Relaxed structures from a DFT study of Ti on Ga's site at the perfect basal screw dislocation in GaN (P63mc)

They can include metastable forms and reference structures, such as a clean host or a free molecule. Learned potentials proposed many of the starting structures, and made any amorphous part.

The defect in the dipole's cell (Ga287N288Ti, charge -1), relaxed in r2SCAN:
576
Lattice="16.6421 -15.5336 1.5917 16.5744 15.5336 -1.592 0 0 12.7345" pbc="T T T"
N 23.265 7.439 -0.685
Ga 10.365 8.084 -0.627
N 12.206 7.451 -0.474
Ga 21.428 8.091 -0.511
N 21.435 10.043 -0.494
Ga 12.207 10.672 -0.491
N 21.418 4.867 -0.387
Ga 12.22 5.5 -0.414
N 17.737 7.458 -0.403
Ga 15.897 8.092 -0.397
N 15.899 10.042 -0.403
Ga 17.738 10.68 -0.398
N 15.904 4.865 -0.307
Ga 17.739 5.508 -0.314
N 17.734 12.631 -0.326
Ga 15.895 13.267 -0.304
N 12.206 2.263 -0.179
Ga 21.368 2.912 -0.187
N 17.721 2.274 -0.119
Ga 15.891 2.915 -0.136
N 15.926 -0.318 0.143
Ga 17.755 0.327 0.124
N 21.426 -0.338 0.228
Ga 12.239 0.317 0.183
N 3.861 2.274 0.203
N 25.946 2.27 0.242
Ga 29.744 2.915 0.17
N 17.768 -2.904 0.329
Ga 15.929 -2.267 0.302
Ga 23.233 0.331 0.34
N 12.246 -2.919 0.39
Ga 21.453 -2.28 0.429
N 10.429 -0.325 0.377
Ga 10.412 -2.269 0.531
N 10.405 -5.502 0.649
N 23.296 -2.892 0.633
Ga 7.611 2.902 0.56
N 7.614 4.853 0.611
Ga 26.048 5.49 0.613
Ga 23.308 -4.848 0.657
N 27.011 -5.497 0.937
Ga 6.7 -4.85 0.937
Ga 24.201 8.084 0.885
N 6.69 -2.896 0.962
N 24.218 4.848 0.994
Ga 9.444 5.489 0.966
N 9.431 7.443 0.951
Ga 27.014 -2.261 1.052
Ga 24.168 2.893 1.126
N 20.498 7.46 1.097
Ga 13.134 8.088 1.125
N 13.136 10.037 1.106
Ga 20.504 10.679 1.114
N 28.848 -2.913 1.195
Ga 4.854 -2.271 1.172
N 27.025 -0.311 1.199
N 9.394 2.248 1.246
N 13.147 4.86 1.202
Ga 20.494 5.512 1.204
N 14.974 7.454 1.196
Ga 18.659 8.095 1.182
N 18.663 10.045 1.186
Ga 14.974 10.676 1.189
Ga 6.646 0.35 1.312
N 18.658 4.871 1.286
Ga 14.981 5.503 1.271
N 14.972 12.626 1.272
Ga 18.658 13.268 1.273
N 4.838 -0.321 1.386
N 32.535 -0.317 1.444
Ga 28.841 0.32 1.393
N 20.441 2.269 1.438
Ga 13.135 2.912 1.404
Ga 1.148 0.328 1.473
N 14.968 2.271 1.472
Ga 18.629 2.921 1.46
N 15.002 -13.263 1.709
Ga 18.681 -12.612 1.744
N 18.674 -0.32 1.745
Ga 14.998 0.322 1.718
N 28.794 2.266 1.741
N 13.174 -0.323 1.791
Ga 20.498 0.331 1.771
Ga 4.796 2.925 1.835
N 18.699 -10.661 1.905
Ga 15.019 -10.03 1.91
N 15.008 -2.909 1.91
Ga 18.688 -2.269 1.916
Ga 26.964 2.914 1.883
N 13.184 -10.673 1.97
Ga 20.536 -10.022 1.995
N 15.01 -8.08 1.987
Ga 18.695 -7.439 2.006
N 18.696 -5.49 2
Ga 15.009 -4.857 1.992
N 20.525 -2.908 2.022
Ga 13.169 -2.272 1.955
N 24.28 -0.315 2.045
Ga 9.445 0.319 1.96
N 6.59 2.241 2.022
N 20.534 -8.073 2.094
Ga 13.17 -7.444 2.053
N 13.172 -5.497 2.072
Ga 20.537 -4.858 2.076
N 9.462 -8.092 2.224
N 9.463 -2.909 2.164
Ga 24.243 -2.259 2.239
N 26.996 4.852 2.158
Ga 6.665 5.488 2.192
Ga 24.236 -7.449 2.302
N 24.241 -5.493 2.27
Ga 9.472 -4.858 2.254
N 7.633 -5.496 2.507
Ga 26.079 -4.856 2.516
Ga 7.64 -2.257 2.543
N 23.266 7.443 2.499
N 26.07 -2.904 2.604
N 10.39 4.851 2.598
Ga 23.268 5.491 2.6
Ga 10.365 8.083 2.556
N 12.207 7.451 2.71
Ga 21.43 8.092 2.673
N 21.435 10.044 2.689
Ga 12.209 10.669 2.693
N 3.921 -2.903 2.764
Ga 29.776 -2.27 2.812
N 7.687 -0.314 2.753
Ga 26.046 0.324 2.806
N 23.182 2.239 2.828
Ga 10.378 2.907 2.836
N 21.427 4.874 2.792
Ga 12.22 5.5 2.77
N 17.737 7.459 2.782
Ga 15.897 8.092 2.787
N 15.899 10.042 2.78
Ga 17.738 10.68 2.786
N 15.903 4.865 2.878
Ga 17.738 5.509 2.872
N 17.734 12.631 2.857
Ga 15.895 13.266 2.879
N 2.077 -0.316 3.039
N 29.78 -0.32 2.969
Ga 3.902 0.339 3.026
N 12.206 2.263 3.007
Ga 21.388 2.922 2.98
Ga 31.606 0.323 3.052
N 17.715 2.274 3.074
Ga 15.887 2.916 3.052
N 17.757 -13.259 3.312
Ga 15.927 -12.618 3.316
N 15.923 -0.318 3.329
Ga 17.751 0.327 3.312
Ga 29.737 2.913 3.346
N 21.439 -0.324 3.408
Ga 12.239 0.317 3.368
N 3.861 2.274 3.386
N 15.941 -10.668 3.487
Ga 17.776 -10.025 3.503
N 17.766 -2.904 3.515
Ga 15.927 -2.268 3.487
Ga 23.249 0.344 3.5
N 25.995 2.255 3.483
N 21.464 -10.657 3.588
Ga 12.253 -10.033 3.584
N 17.772 -8.075 3.59
Ga 15.932 -7.442 3.579
N 15.933 -5.492 3.586
Ga 17.772 -4.854 3.584
N 12.246 -2.918 3.574
Ga 21.458 -2.274 3.612
N 10.429 -0.325 3.561
N 12.241 -8.082 3.65
Ga 21.466 -7.443 3.701
N 21.468 -5.491 3.684
Ga 12.244 -4.864 3.669
Ga 10.412 -2.269 3.715
Ga 7.611 2.902 3.744
Ga 10.399 -7.451 3.803
N 10.405 -5.5 3.833
Ga 23.308 -4.851 3.842
N 23.295 -2.897 3.819
N 7.614 4.853 3.794
Ga 26.052 5.491 3.799
N 23.303 -8.091 3.872
N 27.012 -5.499 4.12
Ga 6.7 -4.849 4.121
N 6.69 -2.895 4.146
Ga 9.444 5.489 4.149
N 9.431 7.443 4.135
Ga 24.202 8.085 4.068
Ga 27.018 -2.267 4.236
N 24.226 4.854 4.176
Ga 24.22 2.903 4.267
N 20.5 7.461 4.28
Ga 13.134 8.086 4.309
N 13.138 10.035 4.29
Ga 20.504 10.679 4.298
N 28.853 -2.917 4.378
Ga 4.854 -2.271 4.356
N 27.035 -0.323 4.38
N 9.394 2.248 4.43
N 13.148 4.86 4.387
Ga 20.501 5.512 4.386
N 14.975 7.454 4.38
Ga 18.661 8.095 4.366
N 18.663 10.045 4.37
Ga 14.975 10.675 4.373
Ga 6.645 0.35 4.496
N 18.664 4.872 4.469
Ga 14.982 5.503 4.456
N 14.975 12.624 4.455
Ga 18.658 13.268 4.457
N 4.837 -0.32 4.57
N 32.536 -0.317 4.626
Ga 28.848 0.317 4.577
N 20.465 2.274 4.612
Ga 13.135 2.912 4.59
Ga 18.644 2.921 4.641
Ga 1.149 0.328 4.655
N 14.969 2.271 4.66
N 14.998 -13.262 4.888
Ga 18.681 -12.612 4.926
N 18.682 -0.317 4.928
Ga 14.998 0.322 4.904
N 28.82 2.262 4.93
N 13.174 -0.323 4.976
Ga 20.507 0.337 4.952
Ga 4.796 2.925 5.018
N 18.699 -10.661 5.088
Ga 15.016 -10.03 5.092
N 15.008 -2.908 5.095
Ga 13.169 -2.271 5.14
Ga 18.691 -2.266 5.099
Ga 9.445 0.319 5.144
Ga 26.996 2.911 5.081
N 13.182 -10.673 5.151
Ga 20.536 -10.022 5.179
N 15.009 -8.08 5.17
Ga 13.169 -7.446 5.236
Ga 18.696 -7.438 5.19
N 18.697 -5.488 5.184
Ga 15.009 -4.857 5.176
N 20.528 -2.903 5.205
N 24.291 -0.312 5.219
N 6.59 2.241 5.206
N 20.534 -8.073 5.278
N 13.172 -5.498 5.255
Ga 20.538 -4.855 5.259
N 9.463 -2.908 5.348
N 27.004 4.854 5.343
N 9.465 -8.09 5.409
Ga 9.472 -4.857 5.438
Ga 24.247 -2.257 5.42
Ga 6.664 5.488 5.376
Ga 24.236 -7.45 5.485
N 24.242 -5.495 5.454
N 7.634 -5.494 5.691
Ga 26.079 -4.859 5.699
Ga 7.64 -2.257 5.727
N 23.269 7.444 5.682
Ga 10.365 8.083 5.741
N 26.071 -2.909 5.785
N 10.389 4.851 5.782
Ga 23.276 5.489 5.78
N 3.921 -2.902 5.947
N 7.686 -0.314 5.937
N 12.207 7.451 5.894
Ga 21.432 8.091 5.856
N 21.435 10.044 5.873
Ga 12.21 10.667 5.877
Ga 29.779 -2.273 5.996
Ga 26.059 0.325 5.979
N 23.209 2.247 5.986
Ga 10.377 2.907 6.02
N 21.434 4.877 5.975
Ga 12.22 5.5 5.954
N 17.738 7.458 5.965
Ga 15.898 8.091 5.971
N 15.9 10.041 5.964
Ga 17.739 10.68 5.97
N 17.735 12.631 6.041
N 15.907 4.865 6.061
Ga 17.743 5.508 6.055
Ga 15.896 13.266 6.063
N 2.076 -0.316 6.223
N 29.788 -0.324 6.152
Ga 3.902 0.339 6.21
Ga 31.611 0.322 6.235
N 12.205 2.263 6.19
Ga 15.897 2.915 6.236
Ga 21.414 2.926 6.157
N 17.732 2.276 6.258
N 17.758 -13.259 6.494
Ga 15.928 -12.618 6.495
N 15.929 -0.317 6.512
Ga 17.758 0.329 6.495
Ga 29.756 2.913 6.53
N 21.448 -0.318 6.588
Ga 12.239 0.318 6.552
N 3.86 2.274 6.569
N 15.94 -10.668 6.669
Ga 17.776 -10.025 6.685
N 17.768 -2.902 6.699
Ga 15.929 -2.267 6.671
N 10.429 -0.325 6.745
Ga 23.26 0.353 6.67
N 26.02 2.25 6.663
N 21.464 -10.657 6.772
Ga 12.258 -10.031 6.769
N 12.243 -8.081 6.835
N 17.772 -8.075 6.774
Ga 15.932 -7.441 6.762
N 15.934 -5.491 6.769
Ga 17.773 -4.852 6.767
N 12.246 -2.918 6.758
Ga 21.463 -2.268 6.794
Ga 21.466 -7.442 6.885
N 21.469 -5.489 6.867
Ga 12.244 -4.865 6.853
Ga 10.412 -2.269 6.899
Ga 7.611 2.902 6.927
Ga 10.401 -7.451 6.987
N 10.405 -5.499 7.017
Ga 23.309 -4.849 7.024
N 23.298 -2.895 7.001
N 7.614 4.853 6.978
Ga 26.058 5.489 6.981
N 23.302 -8.091 7.056
Ga 24.205 8.085 7.25
N 27.012 -5.499 7.305
Ga 6.701 -4.849 7.305
N 6.69 -2.895 7.33
Ga 9.444 5.49 7.333
N 9.431 7.443 7.319
Ga 27.021 -2.274 7.415
Ga 24.251 2.9 7.447
N 24.232 4.857 7.357
Ga 4.854 -2.271 7.54
N 20.5 7.46 7.464
Ga 13.134 8.086 7.493
Ga 18.662 8.095 7.549
N 13.138 10.035 7.475
Ga 20.505 10.679 7.481
N 28.855 -2.92 7.562
N 27.045 -0.334 7.553
N 9.393 2.248 7.614
N 13.148 4.86 7.57
Ga 14.983 5.503 7.638
Ga 20.505 5.511 7.568
N 14.975 7.453 7.563
N 18.664 10.045 7.554
Ga 14.975 10.675 7.557
N 14.974 12.624 7.64
Ga 18.658 13.267 7.641
Ga 6.645 0.35 7.68
N 18.669 4.871 7.653
N 4.837 -0.32 7.753
N 32.537 -0.318 7.812
Ga 1.149 0.328 7.84
Ga 28.855 0.313 7.758
N 14.97 2.271 7.839
N 20.498 2.28 7.802
Ga 13.136 2.912 7.772
Ga 18.664 2.92 7.826
N 15.012 -13.264 8.072
Ga 18.681 -12.612 8.109
N 18.691 -0.313 8.111
Ga 15 0.323 8.086
Ga 20.519 0.341 8.135
N 28.842 2.258 8.108
N 13.175 -0.323 8.159
Ga 4.795 2.925 8.202
N 13.187 -10.673 8.335
N 18.699 -10.661 8.271
Ga 15.02 -10.029 8.276
N 15.008 -2.908 8.277
Ga 13.17 -2.271 8.323
Ga 18.694 -2.264 8.282
Ga 9.444 0.319 8.328
Ga 27.019 2.894 8.254
Ga 20.536 -10.021 8.362
N 15.011 -8.079 8.354
Ga 13.17 -7.446 8.42
Ga 18.696 -7.437 8.373
N 13.172 -5.498 8.439
N 18.699 -5.487 8.367
Ga 15.01 -4.857 8.359
Ga 20.54 -4.852 8.443
N 20.532 -2.898 8.388
N 24.284 -0.304 8.402
N 6.589 2.241 8.389
N 20.535 -8.073 8.461
N 9.463 -2.908 8.532
N 27.008 4.842 8.526
N 9.468 -8.091 8.593
N 24.242 -5.493 8.638
Ga 9.473 -4.857 8.622
Ga 24.245 -2.251 8.602
Ga 6.664 5.488 8.559
Ga 24.236 -7.449 8.669
N 7.635 -5.494 8.874
Ga 26.079 -4.856 8.883
Ga 7.64 -2.257 8.911
N 23.268 7.446 8.863
Ga 10.365 8.084 8.924
N 26.069 -2.905 8.969
N 10.389 4.851 8.966
Ga 23.273 5.492 8.953
Ga 21.431 8.091 9.039
N 3.921 -2.902 9.131
N 7.686 -0.314 9.121
Ga 26.069 0.319 9.14
Ga 12.22 5.5 9.137
N 12.206 7.451 9.077
N 17.738 7.458 9.148
N 15.899 10.041 9.148
N 21.435 10.044 9.057
Ga 12.209 10.669 9.06
Ga 29.778 -2.274 9.181
N 23.28 2.299 9.229
Ga 10.378 2.907 9.203
N 15.906 4.865 9.244
N 21.436 4.877 9.16
Ga 17.742 5.507 9.236
Ga 15.898 8.091 9.155
Ga 17.739 10.68 9.154
N 17.734 12.63 9.225
Ga 15.895 13.266 9.248
N 29.784 -0.325 9.34
N 2.077 -0.316 9.408
Ga 3.902 0.339 9.394
Ga 31.609 0.32 9.421
N 12.205 2.263 9.373
N 17.727 2.274 9.431
Ga 15.895 2.915 9.415
Ga 21.443 2.927 9.36
N 17.761 -13.26 9.679
Ga 15.931 -12.619 9.682
N 15.929 -0.317 9.694
Ga 12.239 0.317 9.735
Ga 17.759 0.328 9.676
Ga 29.757 2.911 9.716
N 21.459 -0.308 9.774
N 26.046 2.225 9.808
N 3.861 2.274 9.754
N 15.942 -10.669 9.854
Ga 17.777 -10.025 9.869
Ga 15.934 -7.441 9.946
Ga 17.773 -4.852 9.95
N 12.246 -2.918 9.941
N 17.768 -2.902 9.88
Ga 15.93 -2.267 9.853
N 10.429 -0.325 9.929
Ga 23.271 0.361 9.868
N 21.464 -10.657 9.956
Ga 12.26 -10.034 9.953
N 12.244 -8.083 10.019
N 17.773 -8.075 9.957
N 15.935 -5.491 9.952
N 21.471 -5.489 10.049
Ga 12.244 -4.864 10.036
Ga 21.466 -2.264 9.978
Ga 21.467 -7.442 10.068
Ga 10.412 -2.269 10.083
Ga 7.611 2.902 10.111
N 23.303 -8.09 10.239
Ga 10.402 -7.451 10.17
N 10.405 -5.5 10.201
Ga 23.309 -4.847 10.208
N 23.3 -2.89 10.185
N 7.614 4.853 10.161
Ga 26.057 5.486 10.156
Ga 24.202 8.081 10.433
N 27.011 -5.497 10.489
Ga 6.701 -4.851 10.489
N 6.69 -2.896 10.513
N 24.211 4.849 10.534
Ga 9.444 5.49 10.516
N 9.431 7.444 10.502
Ga 27.017 -2.268 10.602
N 20.5 7.459 10.647
N 28.851 -2.918 10.746
Ga 4.854 -2.272 10.723
N 27.031 -0.327 10.749
N 14.975 7.454 10.746
Ga 13.134 8.087 10.676
Ga 18.661 8.094 10.732
N 13.136 10.037 10.659
N 18.663 10.045 10.737
Ga 14.974 10.676 10.741
Ga 20.504 10.679 10.664
N 9.394 2.248 10.797
Ti 24.322 2.877 10.792
N 13.148 4.86 10.753
N 18.663 4.871 10.835
Ga 14.982 5.503 10.821
Ga 20.5 5.509 10.751
N 14.972 12.625 10.824
Ga 18.658 13.267 10.825
N 4.837 -0.321 10.937
Ga 6.645 0.35 10.863
Ga 28.843 0.313 10.943
N 32.535 -0.318 10.997
Ga 1.148 0.328 11.025
N 14.969 2.271 11.02
N 20.469 2.272 10.97
Ga 13.136 2.912 10.954
Ga 18.648 2.92 11.002
N 15.012 -13.265 11.259
Ga 18.681 -12.612 11.295
N 13.175 -0.323 11.341
N 18.686 -0.317 11.293
Ga 14.999 0.322 11.268
Ga 20.513 0.336 11.319
N 28.826 2.261 11.297
Ga 4.796 2.925 11.386
Ga 27.015 2.921 11.419
N 13.188 -10.675 11.52
N 18.699 -10.662 11.456
Ga 15.021 -10.03 11.46
Ga 20.536 -10.021 11.546
N 15.011 -8.08 11.537
Ga 15.01 -4.857 11.543
N 15.009 -2.908 11.46
Ga 13.17 -2.272 11.506
Ga 18.692 -2.267 11.464
Ga 9.444 0.319 11.511
N 20.535 -8.072 11.645
Ga 13.172 -7.444 11.602
Ga 18.696 -7.439 11.556
N 13.173 -5.497 11.622
N 18.698 -5.489 11.55
Ga 20.539 -4.855 11.624
N 20.529 -2.904 11.565
N 24.279 -0.293 11.6
N 6.59 2.241 11.573
N 9.463 -2.909 11.715
N 27.008 4.862 11.71
Ga 6.664 5.488 11.743
N 9.465 -8.094 11.774
N 24.241 -5.493 11.821
Ga 9.472 -4.858 11.806
Ga 24.244 -2.249 11.786
Ga 24.236 -7.449 11.853
N 7.634 -5.497 12.059
Ga 26.078 -4.854 12.067
Ga 7.64 -2.257 12.094
N 10.39 4.851 12.149
N 26.067 -2.902 12.155
Ga 23.253 5.489 12.154
N 3.921 -2.903 12.315
N 7.686 -0.314 12.304
Ga 26.05 0.322 12.345
Ga 29.775 -2.271 12.364
N 23.129 2.197 12.446
Ga 10.378 2.907 12.387
N 29.779 -0.321 12.524
N 2.077 -0.316 12.591
Ga 3.902 0.339 12.577
Ga 31.605 0.322 12.605
N 17.759 -13.26 12.864
Ga 15.929 -12.619 12.869
N 15.941 -10.669 13.039
N 21.464 -10.657 13.139
Ga 12.263 -10.026 13.136
Ga 17.776 -10.025 13.054
N 17.772 -8.076 13.141
Ga 15.933 -7.441 13.13
N 15.934 -5.492 13.136
Ga 17.773 -4.854 13.134
N 12.244 -8.078 13.201
N 21.469 -5.489 13.233
Ga 12.244 -4.865 13.22
Ga 21.466 -7.442 13.252
N 23.302 -8.09 13.423
Ga 10.4 -7.453 13.354
